Calculated properties

According to DFT (r2SCAN), BaLa2 (I4/mmm) has a net magnetic moment of 0.0 μB per atom.

At the r2SCAN + spin-orbit coupling level, Fe2Ni (Immm) shows a magnetic anisotropy constant of 0.82 MJ/m³, a magnetic anisotropy energy of 0.059 meV per magnetic atom, a magnetic anisotropy field of 0.95 T, a magnetic hardness parameter of 0.47 and a bound on the energy product of 933 kJ/m³.

According to DFT (r2SCAN), CaV2O6 (C2/c) (at 300 K) has a lattice thermal conductivity within one 100 nm grain (a) of 2.1 W/(m K), a lattice thermal conductivity within one 100 nm grain (b) of 1.6 W/(m K) and a lattice thermal conductivity within one 100 nm grain (c) of 4.1 W/(m K).

At the DFT (r2SCAN) level, cobalt-zirconium metallic glass (89 at.% Co and 11 at.% Zr) (remark: a learned potential made the glass; the density missed its lab check) shows a Young's modulus of 142.449 GPa, a mean coordination by solid-angle shells of 12.565 and a mean bond length by solid-angle shells of 2.589 Å.